Crystal & Space group & Functional & Result \\
\hline
Ca2CuO2Br2 & I4/mmm & r2SCAN+U+rVV10 & Cu quadrupolar coupling magnitude 47.8 MHz; highest ν$_{NQR}$(Cu) 23.9 MHz; oxygen electric field gradient (V$_{zz}$) 8.68 ×10²¹ V/m²; asymmetry parameter of the electric field gradient at O 0.25; O quadrupolar coupling magnitude 5.37 MHz; highest ν$_{NQR}$(O) 1.59 MHz \\
monoclinic AgP$_2$HS$_6$ & C2/c & r²SCAN & H quadrupolar coupling magnitude 0.017 MHz; highest ν$_{NQR}$(H) 0.015 MHz \\
MgGaAlS4 & Imma & r²SCAN & Ga quadrupolar coupling magnitude 8.88 MHz; highest ν$_{NQR}$(Ga) 5.13 MHz; aluminum electric field gradient (V$_{zz}$) -0.92 ×10²¹ V/m²; asymmetry parameter of the electric field gradient at Al 0.25; Al quadrupolar coupling magnitude 3.27 MHz; highest ν$_{NQR}$(Al) 0.969 MHz \\
tetragonal Cs$_2$TlTiOF$_5$ & I4mm & r²SCAN & O quadrupolar coupling magnitude 1.04 MHz; highest ν$_{NQR}$(O) 0.311 MHz \\